amorphous Si40O70 cell representing SiOₓ at x = 1.75, reaction Si-Si + HCl → Si-Cl + H-Si of one molecule with one Si-Si bond, at one 2.35 Å bond selected for low transition-state energy, attacked Si coordinated by 3 O and 1 Si, leaving Si by 3 O and 1 Si, its other bonds at 102°, 103° and 132° to the breaking bond; transition-state theory on r²SCAN+rVV10 (remark: not checked against measurements; the glass is a bond-switching model; the highest of 2 saddles; no tunnelling or back reaction); base-10 logarithm of the ZPE-inclusive rate prefactor in s⁻¹ at 25 °C 13.0; intrinsic rate constant at 400 °C with the molecule in place at the bond (log10 of the value in s⁻¹) 2.8; lg r at 400 °C (reaction frequency r per bond in s⁻¹, gas uptake equilibrated at 1 bar) -1.6; base-10 logarithm of the ZPE-inclusive rate prefactor in s⁻¹ at 400 °C 12.7; intrinsic rate constant at 900 °C with the molecule in place at the bond (log10 of the value in s⁻¹) 6.9; lg r at 900 °C (reaction frequency r per bond in s⁻¹, gas uptake equilibrated at 1 bar) 1.6